DFT results

formula & symmetry & functional & energy separation between the two highest valence bands [eV] \\
\hline
C6H12O2N2 & P-1 & r²SCAN+rVV10 & 0.06 \\
Tl3TiOF5 & P1, #1 & r²SCAN & 0.27 \\
RbLaBeSe3 & Cmcm, #63 & r²SCAN+rVV10 & 0.00 \\
Ca2GeSe3 & Immm, #71 & r²SCAN+rVV10 & 0.98 \\
PbTeO4 & C2/c, #15 & r²SCAN & 0.29 \\
TeSe2 & R-3m, #166 & r²SCAN+rVV10 & 0.26 \\
C13H12N2O4 & P21, #4 & r²SCAN+rVV10 & 0.00 \\
Rb4GeSe4 & P42/nmc & r²SCAN+rVV10 & 0.00 \\
Ba2Nb2O7 & Cmc21 & r²SCAN & 0.00 \\
FrK4Br5 & Immm & r²SCAN+rVV10 & 0.06 \\
C15H16ClN3O4 & P-1, #2 & r²SCAN+rVV10 & 0.08 \\
HoTmO2(OH)2 & Pm, #6 & r²SCAN & 0.38 \\
Sm2ReO5 & P4/n, #85 & r²SCAN & 0.00 \\
Rb3PbZn2F9 & P-3m1, #164 & r²SCAN & 1.43 \\
HoMo2SbO9 & C2/c & r²SCAN & 0.00 \\
Cs2LiCaCl5 & Cmc21 & r²SCAN+rVV10 & 0.00 \\
C17H16N2O4 & P-1, #2 & r²SCAN+rVV10 & 0.01 \\
CsNI & C2/m & r²SCAN+rVV10 & 0.00 \\
RbLaTiO4 & P4/nmm, #129 & r²SCAN & 0.11 \\
Sr2HfS4 & P21/m & r²SCAN+rVV10 & 0.20 \\
RbMnO4 & Pnma & r²SCAN & 0.00 \\
Pb3Se2At2 & C2/m, #12 & r²SCAN+rVV10 & 0.49 \\
CsSmMgCl6 & P312, #149 & r²SCAN+rVV10 & 0.00 \\
C17H13FO2 & P-1 & r²SCAN+rVV10 & 0.03 \\